Computed values

* AlEt3 adsorbed on hydroxylated bixbyite In2O3(111), with 3.4 bridging OH per nm², coverage 0.56 per nm², intact: rev-vdW-DF2//r2SCAN+rVV10 (remark: not checked against measurements; counts from the monomer, though the vapour can be largely dimers; at best metastable, as a reacted form is lower in r2SCAN+rVV10) energy of adsorption, negative when adsorption is favorable -1.81 eV